Calculated properties

At the DFT (PBE) level, Sc2TaNbO8 in Cmmm (1:1 superlattice) shows an average volume per atom of 12.1 Å³/atom. According to DFT-LDA, NbCr2RuCN in Pm (2:2 superlattice) (remark: doubtful: a missing or small moment may come from starting with too little spin, or none) has an electronic DOS in a window of about ±0.4 eV centered on the Fermi energy of 0.704 states/eV per atom. According to DFT (PBE), Sc2NbVSi4 in Pm (2:2 superlattice) has an average volume per atom of 16.1 Å³/atom. According to HSE06 hybrid DFT, a free-standing 2D crystal of InS has an E_vac − E_VBM of 6.95 eV. At the DFT (PBEsol) level, ordered Ta0.5Nb0.5P in Imm2 shows an electronic DOS in a window of about ±0.4 eV centered on the Fermi energy of 0.247 states/eV per atom. According to DFT (PBEsol), AlGaB2P4 in P3m1 (1:1 superlattice) (remark: doubtful: the gap is so narrow that the bands may be inverted) has a directionally averaged hole effective mass (harmonic mean) of 0.351 m_0. At the HSE06@PBE level, a free-standing 2D crystal of GeBi2Te4 (2L, parallel orientation, Te eclipsing Te) shows a calculated bandgap energy of 1.29 eV. According to PBE+D3(BJ), a free-standing 2D crystal of SnSe2 (bilayer, one layer rotated by 180°, Se directly above Se) has a binding energy per unit area between the two layers of 0.198 J/m2.